Calculated properties

| Compound | System | Theory | Remark | Reacting H-N distance at the transition state [Å] | Reacting Hf-O distance at the transition state [Å] | Reacting O-H distance at the transition state [Å] | Reacting Hf-N distance at the transition state [Å] |
|---|---|---|---|---|---|---|---|
| a-HfO2 (6.7 OH/nm²) | reaction O-H* + Hf(NMe2)4 → O-Hf(NMe2)3* + HNMe2 (Hf(NMe2)4 = tetrakis(dimethylamido)hafnium) at a full inhibitor layer of butyl(dimethylamino)dimethylsilane (bound by SiMe2(nBu)(NMe2) + H* → SiC6H15* + C2H7N; 2.5 per nm²), less one molecule per cell,, 1.19 nm² supercell | r2SCAN+rVV10 | one patch of a glass that a learned potential made | 1.50 | 2.27 | 1.09 | 2.23 |